With r2SCAN+U, we obtain for CsFe(SO4)2 [No. 147] (300 K) a lattice thermal conductivity including grain-boundary scattering (100 nm grains) of 1.5 W/(m K), a phononic thermal diffusivity of 0.96 mm²/s and a heat-capacity-weighted anharmonic phonon linewidth as a percentage of frequency of 3.1.
With r²SCAN, we obtain for Zn4P6N12Se [I-43m] (at 300 K) a lattice thermal conductivity including grain-boundary scattering (100 nm grains) of 7.1 W/(m K) and a heat-capacity-weighted anharmonic phonon linewidth as a percentage of frequency of 0.71.